Computed values

(01-12) InF3, ligand transfer F* + Sn(acac)2 → acac* + SnF(acac), which hands acac to a top In atom (originally bonded to 6 F), simulation cell with a 1.17 nm² cross-section parallel to the surface | RPBE//r2SCAN+rVV10 (remark: not checked against measurements; crowded by its periodic images) | adsorption energy before reaction (negative if bound) 0.15 eV
amorphous In-Ga-Zn oxide (In:Ga:Zn = 3:1:1), O atom (bonded to 2 In and 1 Ga at 1.81 to 2.23 Å), defect-free, quenched sample 3 | HSE06 on r2SCAN geometries (remark: such values missed their lab check; a learned potential made the glass) | quadrupole coupling C_Q of ¹⁷O 5.17 MHz
clean Cu(111), reaction RuO4 → RuO3* + O* at a full inhibitor layer of 3-hexyne (bound by hexyne → C6H9* + ½ H2; 2.7 per nm²), cell footprint 1.48 nm² | r2SCAN+rVV10 (remark: the inhibitors move aside, over an unknown barrier) | Bader charge of the reacting Ru atom at the transition state 1.45 e | Bader charge of the reacting O atom at the transition state -1.06 e
amorphous oxide of In and Zn in the atomic ratio 1:3, O atom (bonded to 4 Zn; to 3 Zn without the defect; 3.79 Å from the defect) at interstitial H (charge +1; as a hydroxyl; nearest metals Zn at 2.4 Å, Zn at 2.5 Å, Zn at 2.6 Å, In at 2.7 Å and Zn at 2.8 Å) | r2SCAN meta-GGA (remark: such values missed their lab check; a learned potential made the glass; includes a lasting rearrangement of the glass) | quadrupole coupling C_Q of ¹⁷O 4.34 MHz | field-gradient asymmetry η 0.67
OH⁻ formation from gaseous MgF(OH) by electron-induced ion-pair dissociation, leaving MgF⁺ | r2SCAN-D4//ωB97X-D3(BJ) (remark: not checked against measurements) | thermochemical threshold energy at 0 K 10.72 eV
CH2CHCH* dissociation to CH2CHC* + H* at the (211) surface of iridium | RPBE//rev-vdW-DF2 (remark: not checked against measurements) | reaction energy (each species adsorbed separately) -0.08 eV
interstitial hydrogen near the interface between amorphous HfO2 and the underlying amorphous InGaZnO4, distance to interface 1 = 6.8 Å, in a-InGaZnO4, CN(O) = 1 at q = +1, CN(O) = 1 at q = -1 | HSE06 hybrid DFT (remark: one site in one model; the H stays a proton, with its electrons on the stack's own atoms) | net spin moment (charge state -1) 0.00 μB | length of the H atom's shortest bond, to O (charge state -1) 0.977 Å | intrinsic atomic orbital (IAO) charge of the H atom (charge state -1) 0.31 e
Cu2O(100) with 5.6 bridging OH/nm² (model of native copper oxide), tricarbonyl(trimethylenemethane)ruthenium adsorbed on a full inhibitor layer of ethanol (bound by EtOH + OH* → C2H5O* + H2O; 5.6 per nm²), less one molecule per cell,, cell footprint 1.43 nm² | rev-vdW-DF2//r2SCAN+rVV10 (remark: not checked against measurements) | molecular adsorption energy (negative if bound) -0.55 eV
(111) surface of silicon with one H atop every top-layer Si atom, etch step (*Si)3SiH + Cl2(g) → (*Si)2SiHCl + *SiCl (Cl2 breaking the Si-Si back bond), simulation cell with a 1.15 nm² cross-section parallel to the surface | r2SCAN+rVV10 | zero-point correction to the adsorption energy before reaction 0.02 eV
AlN (wurtzite), In content 8.33% of all cation sites, adjacent basal planes filled in turn by In, Al44In4N48 cell at zero stress, uniform ferroelectric switching through the h-BN-like structure | r2SCAN meta-GGA (remark: the same calculation in r2SCAN+rVV10 missed its lab check; real films switch at far lower fields) | intrinsic coercive field from the path's steepest slope (forward) 34.8 MV/cm | intrinsic coercive field from the path's steepest slope (backward) 34.8 MV/cm
gaseous SiH(OEt)2, name: diethoxohydridosilicon | binary-encounter-Bethe (BEB) theory on Hartree-Fock orbitals with an ωB97M-V threshold (remark: not checked against measurements) | peak total electron-impact ionization cross section 16.6 Å² | electron energy at the peak of the ionization cross section 79 eV
BaPt2 [Fd-3m, cubic] | r2SCAN meta-GGA | lattice constant a 7.991 Å [experiment: a = 7.904 Å (MgCu2 type)]
V_O with 2 added H near the a-HfO2/a-In2O3 interface, a-In2O3 side of interface 1, d = 6.5 Å | r2SCAN meta-GGA (remark: one site in one model; shallow levels aren't counted; the passivant doesn't stay bonded at the defect; a nearby site is lower; a lower state of another sort isn't counted; includes a wider rearrangement of the stack) | stable charge across the gap of amorphous In2O3 4 e
thermal ALD of Rh on Rh(111) from RhF6, then HCOOH, doses: 10 Pa for 2 s then 100 Pa for 10 s, with 5 s purges | a mean-field microkinetic model on r2SCAN+rVV10//rev-vdW-DF2 (worse than guessing on published processes) (remark: this model missed its lab check; saturation is unsure, as dense layers rebuild the surface; the slab's lower magnetic state isn't used; no growth of Rh; that may be false, as this functional puts deposition too far uphill; a gap in growth may be false, as a full layer can jam in the model) | net Rh growth per cycle (300 °C) 0.00 atoms/nm²
reaction AlH(N(CH3)2)2* → AlH(N(CH3)2)* + N(CH3)2* on Al/Ni-terminated NiAl(110) | harmonic transition-state theory on RPBE//rev-vdW-DF2 | log10 of the forward rate constant in s⁻¹ (200 °C) 4.0 | log10 of the forward rate constant in s⁻¹ (300 °C) 5.8 | log10 of the forward rate constant in s⁻¹ (400 °C) 7.0 | log10 of the backward rate constant in s⁻¹ (300 °C, per site at unit coverages) 11.1 | log10 of the reaction probability per collision from the gas (300 °C) -4.1
gas-phase reaction Ru(CH3)Cp(CO)2 → RuCp(CO)2 + CH3 | PBE0-D3(BJ) (remark: not checked against measurements) | reaction enthalpy at 298 K 225.6 kJ/mol | reaction entropy at 298 K and 1 bar 165 J/(mol K)
AlN, point defect Cr_Al | r2SCAN with HSE06 band edges (remark: less sure for a partly filled d or f shell; the host's gap may be too narrow; this method missed its lab check) | transition level above valence band (-1/-2) 5.11 eV | transition level below conduction band (-1/-2) 0.49 eV
gaseous Hdmap⁺, doublet, cation of: 1-dimethylamino-2-propanol | ωB97X-D3(BJ) | shortest C-H bond length 1.096 Å | longest C-H bond length 1.107 Å | shortest C-C bond length 1.521 Å | longest C-C bond length 1.546 Å | C-O bond length 1.419 Å | O-H bond length 0.966 Å
manganese–lutetium neutral-atom pair in isolation, lowest electronic state found, positive when Lu carries the partial positive charge | scalar-relativistic r2SCAN | dipole moment (0.7 Å apart) -2.64 D | dipole moment (0.8 Å apart) -1.47 D | dipole moment (0.9 Å apart) -1.14 D | dipole moment (1 Å apart) -0.91 D | dipole moment (1.1 Å apart) -0.61 D | dipole moment (1.2 Å apart) -0.22 D
Co atom dissolved interstitially in amorphous SiO2, q = +1 e, averaged over the simulation cells | r2SCAN meta-GGA (remark: a learned potential made the glass) | Bader charge of Co (at the transition state of migration) 0.82 e | net spin moment (at the transition state of migration) 2 μB | distance from Co to its nearest atom (at the transition state of migration) 2.10 Å | strain energy of the glass (at the transition state of migration) 0.59 eV
gaseous WOCl4(py), py: pyridine | PBE0-D3(BJ) | W-O distance (centre to ligand) 1.671 Å | W-Cl distance (centre to ligand) 2.306 Å | W-N distance (centre to ligand) 2.463 Å | intrinsic atomic orbital charge on the central W 1.54 e | Bader charge on the central W 2.73 e
splitting of chemisorbed Al(C2H5)2Cl into adsorbed Al(C2H5)2 and a chlorine adatom on Al-terminated θ-CuAl2(001) | harmonic transition-state theory on rev-vdW-DF2 (remark: this method missed its lab check on barriers) | log10 of the forward rate constant in s⁻¹ (200 °C) 9.1 | log10 of the forward rate constant in s⁻¹ (300 °C) 9.7 | log10 of the forward rate constant in s⁻¹ (400 °C) 10.0 | log10 of the backward rate constant in s⁻¹ (300 °C, per site at unit coverages) 12.5 | log10 of the reaction probability per collision from the gas (300 °C) 0.0
bare amorphous Al2O3, reaction Al* + 3 HCl(g) + pyridine(g) → Al vacancy holding 3 H + AlCl3(py)(g) (py = pyridine) at a top Al atom (originally bonded to 3 O), 1.11 nm² cell | ωB97M-V//r2SCAN+rVV10 (remark: not checked against measurements; one patch of a glass that a learned potential made) | overall reaction energy per atom removed -3.77 eV
aqueous cleavage of the Hf-O bond of Hf(OH)3-OZr(OH)3 (a cluster model of doped or mixed HfO2) by H3PO4, extra explicit waters: 3, etchant: 1 M, path: new group binds to the metal first | LC-ωPBE-D3(BJ)/SMD//B3LYP-D4 (remark: this method missed its lab check; includes the metal's uptake of water; the metal may hold too few waters; forms with a further bridge, which can be much lower, were left out) | Gibbs energy of the third intermediate relative to the separated reactants (with the bond whole and a new group other than water on the metal, 25 °C) -144.5 kJ/mol | Gibbs energy of the fourth intermediate relative to the separated reactants (with the bond whole and a new group other than water on the metal, 25 °C) -99.8 kJ/mol | Gibbs energy of the product complex relative to the separated reactants (25 °C) -59.1 kJ/mol